Computed values

With hybrid DFT (HSE06), we obtain for interstitial Cl near the interface of SiO2 on Si3N4 (2.5 Å into the amorphous SiO2 from interface 2, bonded to 1 N at charge +1, bonded to 1 Si at charge -1) (remark: one site in one model; this method missed its lab check) an A_iso(35Cl) of the atom with the highest spin population, q = 0 of 15.6 MHz.